Crystal; Case; Functional; Remark; Result
CH3Cl_ads → CH3_ads + Cl_ads on aluminum-terminated theta-phase CuAl2(001); -; optB88-vdW//rev-vdW-DF2; the same calculation in rev-vdW-DF2 missed its lab check; "activation energy from the adsorbed reactant 0.39 eV; transition-state level on the energy profile, with the gas-phase reactant as zero 0.03 eV"
reaction Ir(acac)(CO)2* → Ir(acac)(CO)* + CO* on Ir(211); acac: acetylacetonate; RPBE//rev-vdW-DF2; the top lies below the separated reactants or products; "activation energy from the adsorbed reactant -0.01 eV; transition-state level on the energy profile, with the gas-phase reactant as zero -1.99 eV"
CH3N_ads → CH2N_ads + H_ads on aluminum-terminated RuAl(100); -; rev-vdW-DF2; this method missed its lab check; activation energy from the adsorbed reactant 0.55 eV
CH3C(C)O* dissociation to CH2C(C)O* + H* at the (10-15) surface of ruthenium; -; optB88-vdW//rev-vdW-DF2; the same calculation in rev-vdW-DF2 missed its lab check; activation energy from the adsorbed reactant 0.41 eV
reaction WHCp2* → WCp2* + H* on W(110); -; RPBE//rev-vdW-DF2; -; activation energy from the adsorbed reactant 0.25 eV
surface reaction cyclo[CCCCH(O)CHCH](a) → CCHCHCH(O)CC(a) on the Mo(321) facet; -; optB88-vdW//rev-vdW-DF2; "the same calculation in rev-vdW-DF2 missed its lab check; the barrier may be too low, as DFT didn't follow the whole path"; activation energy from the adsorbed reactant 0.70 eV
reaction Ni(acac)* → Ni* + acac* on Al/Ni-terminated NiAl(110) precovered with 6.4 O per nm²; 0.94 nm² cell, acac: acetylacetonate; optB88-vdW//rev-vdW-DF2; "the same calculation in rev-vdW-DF2 missed its lab check on clean surfaces' barriers; the surface itself rearranges; the saddle has no imaginary mode on a rigid slab; the search may have missed a lower arrangement of the layer"; activation energy from the adsorbed reactant 0.64 eV
the reaction C2H6* → 2 CH3* on Si/Ti-terminated C54-TiSi2(131) (axes a < b < c); -; rev-vdW-DF2; this method missed its lab check; "activation energy from the adsorbed reactant 2.15 eV; transition-state level on the energy profile, with the gas-phase reactant as zero 1.56 eV"
HCOOH* dissociation to HCOO* + H* at the (211) surface of rhodium; -; RPBE//rev-vdW-DF2; -; "activation energy from the adsorbed reactant 0.57 eV; transition-state level on the energy profile, with the gas-phase reactant as zero 0.19 eV"
CH3F_ads → CH3_ads + F_ads on silicon-terminated NiSi2(111); -; optB88-vdW//rev-vdW-DF2; "the same calculation in rev-vdW-DF2 missed its lab check; a structure isn't fully relaxed"; "activation energy from the adsorbed reactant 0.61 eV; transition-state level on the energy profile, with the gas-phase reactant as zero 0.40 eV"
AlClI2_ads → AlClI_ads + I_ads on aluminum-terminated Al3Ti(110); -; r2SCAN+rVV10//rev-vdW-DF2; the same calculation in rev-vdW-DF2 missed its lab check; "activation energy from the adsorbed reactant 0.06 eV; transition-state level on the energy profile, with the gas-phase reactant as zero -2.33 eV"
reaction Si(CH3)(N(C(CH3)(NCH(CH3)2))(CH(CH3)2))* → SiN(C(CH3)(NCH(CH3)2))(CH(CH3)2)* + CH3* on Cu(111); -; optB88-vdW//rev-vdW-DF2; the same calculation in rev-vdW-DF2 missed its lab check; activation energy from the adsorbed reactant 1.27 eV